{"formula": "Si0.5Ge0.5(100):OH,H with OH bonded to each dimer Si and H to each dimer Ge, on alternate sides of the row", "case": "reaction O-H* + SiH3(NiPr2) → O-SiH3* + HNiPr2 (first ligand exchange), slab model with a 1.22 nm² lateral cell", "xc": "HSE06-D3(BJ)//r²SCAN+rVV10", "remark": "r2SCAN+rVV10 missed its lab check on barriers; one random arrangement of the alloy", "activation barrier relative to the adsorbed state [eV]": 0.40, "TS energy vs. separated reactants [eV]": -0.37, "ΔE‡_rev (adsorbed products) [eV]": 0.90, "energetic span δE, max(E_j − E_i) with state j after state i, desorption included [eV]": 0.40}
{"formula": "gas-phase protolysis TiCpCl2F + HF → TiCpClF2 + HCl", "xc": "ωB97M-V//ωB97X-D3(BJ)", "remark": "this method missed its lab check on transition metals' reaction enthalpies", "ΔH_rxn at 298 K [kJ/mol]": -20.7, "reaction Gibbs energy Δ_rG at 100 °C and 1 bar [kJ/mol]": -20.9, "reaction Gibbs energy Δ_rG at 200 °C and 1 bar [kJ/mol]": -20.9, "reaction Gibbs energy Δ_rG at 300 °C and 1 bar [kJ/mol]": -21.0, "reaction Gibbs energy Δ_rG at 400 °C and 1 bar [kJ/mol]": -21.1}
{"formula": "aqueous cleavage of the Si-Si bond of SiF3-SiH2PH2 (a cluster model of phosphorus-doped silicon) by water", "case": "microsolvated by 3 additional waters, in pure water, associative channel", "xc": "ωB97M-V/C-PCM//B3LYP-D4", "remark": "this method missed its lab check", "ΔG_RC relative to isolated reactants (T = 25 °C) [kJ/mol]": 23.3, "ΔG at 25 °C from the separated reactants to the first transition state (Si–O bond formation with hydrogen transfer) [kJ/mol]": 51.3, "ΔG(separated reactants → intermediate adduct) at 25 °C [kJ/mol]": 23.9, "ΔG‡ measured from the separated reactants at 25 °C (TS2: Si–Si scission and H transfer) [kJ/mol]": 101.6, "Gibbs free energy change from the separated reactants to the product complex at 25 °C [kJ/mol]": -88.9}
{"formula": "monoclinic ZrO2", "sg": "P21/c", "case": "Sb on Zr's site, charge +1", "xc": "PBEsol (partly with r²SCAN force constants) + T-matrix", "remark": "not checked against measurements; the defect's scattering is probably a little low; a charged defect's resonance can depend on the cell's size; the host's anharmonic force constants fit less well than usual", "lowest phonon scattering resonance frequency (sharp or broad) from phase-shift analysis [THz]": 2.3}
{"formula": "polar orthorhombic Hf0.25Zr0.75O2 (space group 29) with a cation-site Si fraction of 3.12%", "case": "zero stress, one Zr24Hf7SiO64 special quasirandom structure (SQS)", "xc": "DFT-PBEsol", "remark": "not checked against measurements", "B_H [GPa]": 197, "Hill shear modulus, G_H [GPa]": 95}
{"formula": "the reaction HCOOH* → HCO* + OH* on Ru(0001) precovered with 1.9 (MeCp) per nm²", "case": "1.59 nm² cell", "xc": "harmonic transition-state theory on r²SCAN+rVV10//rev-vdW-DF2", "remark": "the same calculation in rev-vdW-DF2 missed its lab check on clean surfaces' barriers", "log10 k_fwd (s⁻¹) at 200 °C": 9.3, "log10 k_fwd (s⁻¹) at 300 °C": 9.8, "log10 k_fwd (s⁻¹) at 400 °C": 10.2}
{"formula": "amorphous oxide of In and Zn in the atomic ratio 2:1", "case": "O atom (neighbours Zn at 1.92 Å (which has 4 O), In at 2.07 Å (6 O), In at 2.09 Å (5 O)), quenched structure 4, no defects, broadening of 1 eV, energy axis shifted so the ZnO peak matches experiment", "xc": "r²SCAN with half a core hole", "remark": "such values missed their lab check; a learned potential made the glass", "O K-edge absorption onset at a cross section of 0.25 Mb [eV]": 531.10, "spectral centroid E_c of the oxygen K-edge absorption in the range 528 to 548 eV [eV]": 538.58, "energy position of peak 1 of 2 in the O K-edge X-ray absorption near-edge structure [eV]": 532.8, "O K-edge absorption peak energy (2nd of 2 peaks) [eV]": 537.7}
{"formula": "amorphous hydrogenated silicon with 10 at.% hydrogen content (simulated as H12Si108)", "case": "reaction Si-H + HCl → Si-Cl + H2 of one molecule with one Si-H bond, at one typical 1.49 Å bond, attacked Si bonded to 2 H and 2 Si, leaving H bonded to 1 Si", "xc": "rev-vdW-DF2 on r²SCAN+rVV10 geometries", "remark": "barely checked against measurements; a learned potential made the glass; some cells of the glass have a lower form; probably about 0.2 eV too low, to judge by coupled cluster on molecules", "relative TS energy ΔE_TS (w.r.t. the gas-phase reactant and guest-free glass) [eV]": 1.37}
{"formula": "pristine Co(0001)", "case": "Cl atom (in AlCl2; bonded to Al, and to 3 Co of the surface) of the adsorbed product of the step AlCl3 → AlCl2* + Cl*, surface coverage 1.19 nm⁻²", "xc": "r²SCAN+rVV10", "remark": "the product may have lower forms", "chlorine–aluminum bond length [Å]": 2.39, "minimum Cl–Co bond distance to the substrate [Å]": 2.49, "d_max(Cl–Co) to the surface [Å]": 2.60, "height above the topmost non-hydrogen atom of the adsorbate-free surface [Å]": 2.1}
{"formula": "In2O3 (amorphous)", "case": "In atom (bonded to 6 O; 2.30 Å from the defect) at an O vacancy (charge 0; the missing O was bonded to 4 In; nearest metals In at 1.7 Å, In at 2.0 Å, In at 2.3 Å, In at 2.7 Å and In at 3.4 Å)", "xc": "LAK on r²SCAN geometries", "remark": "such values missed their lab check, which had only other elements; a learned potential made the glass; the sign means little, as η is near 1", "¹¹⁵In quadrupolar coupling constant C_Q [MHz]": 194}
{"formula": "wurtzite GaN", "case": "F–H defect pair (F_i–H_i), N↑ − N↓ equivalent to 0 μB at q = +2 and 1 μB at q = +1", "xc": "DFT-HSE06", "remark": "the same atoms are lower as another defect; it has rearranged away from the named sites; one vibration describes it poorly; from an extrapolated curve; such values missed their lab check", "Huang–Rhys factor S for relaxation in charge state +2 from the geometry of charge state +1": 55, "Huang–Rhys factor S for relaxation in charge state +1 from the geometry of charge state +2": 130}
{"formula": "non-crystalline In–Ga–Zn oxide with [In]:[Ga]:[Zn] = 1:1:4", "case": "Zn atom (neighbours O at 1.83, 2.02, 2.07 and 2.07 Å; nearest metal Zn at 2.60 Å; 2.44 Å from the defect) at interstitial H (charge +1; as a hydroxyl; nearest metals Zn at 2.4 Å, Zn at 2.4 Å, Zn at 2.5 Å, Zn at 2.7 Å and In at 2.7 Å)", "xc": "DFT-r2SCAN", "remark": "not checked against measurements; a learned potential made the glass; without the cell's charged background, about 0.2 eV higher per unit of positive charge; with the core hole its sign may differ", "initial-state Zn 1s binding energy relative to the average for zinc in the defect-free film [eV]": 0.62, "change in the atom's initial-state Zn 1s binding energy on introducing the defect [eV]": 0.43}
{"formula": "monoclinic Ga2O3", "case": "Ca–Fe defect pair (CaGa–FeGa), charge -1, spin 5/2, on the Ga site with 6 O at a mean 2.00 Å and the Ga site with 6 O at a mean 2.00 Å, about C1 symmetry, nucleus: Ga with 4 O at 1.80 to 1.86 Å, 3.33 Å from the atom with the most spin", "xc": "DFT-HSE06", "remark": "the isotropic part lacks core polarization", "isotropic hyperfine parameter a(⁶⁹Ga) [MHz]": 12.6, "dipolar hyperfine coupling T(⁶⁹Ga) (A∥ = A_iso + 2T) [MHz]": 1.19}
{"formula": "clean Si(001)-2×1, with its top two layers of Ge", "case": "band of the Ge-H stretch of GeH bonded to three Ge (one mode per cell) at the reacting site after the step AsH3(g) → AsH2* + H* (at the two atoms of one dimer (bare Ge and bare Ge)), 2.4 nm² cell", "xc": "r²SCAN+rVV10", "remark": "not checked against measurements; the product may have lower forms", "integrated IR absorption intensity per cell, polarised along the surface normal [km/mol]": 18}
{"formula": "quartz (SiO2)", "sg": "P3221", "case": "Ge–vacancy defect pair (GeSi–VO), total magnetic moment 1 μB for q = +1 and 0 μB for q = 0, metastable configuration at q = +1", "xc": "DD-r²SCAN", "remark": "one charge is never the lowest (negative U); such values missed their lab check", "relaxation energy in charge state +1, from the equilibrium geometry of charge state 0 [eV]": 2.60, "relaxation energy in charge state 0, from the equilibrium geometry of charge state +1 [eV]": 3.50}
{"formula": "3C-GaP", "case": "V_P-mediated As_P diffusion, path: the lowest for long-range travel, charge -1", "xc": "DFT-PBEsol", "remark": "a rival form or path lies close; not checked against measurements", "ΔV_m (> 0 if the migration barrier rises under compression) [Å3]": 6.7, "rate of change of the diffusion barrier with equibiaxial tensile strain in the (001) plane, lowest value over orientations [meV/%]": -133, "dE_m/dε for in-plane biaxial strain, (001) plane (ε > 0 in tension, max. over orientations) [meV/%]": 118, "lower limit over orientations of the slope of hopping barrier versus tensile strain, uniaxial loading along [110] [meV/%]": -107, "(∂E_m/∂ε)_max over orientations, uniaxial stress along [110], tension positive [meV/%]": 105}